NbV$_{3}$Ga$_{2}$C$_{2}$ [P3m1] was studied in r2SCAN, where its plasma frequency equals 3.84 eV, its rms Fermi velocity equals 3.45 ×10⁵ m/s, its resistivity times mean free path equals 12.8 ×10⁻¹⁶ Ω m², its lowest plasma frequency equals 2.45 eV, its highest plasma frequency equals 4.37 eV and its resistivity times mean free path along best axis equals 10.3 ×10⁻¹⁶ Ω m².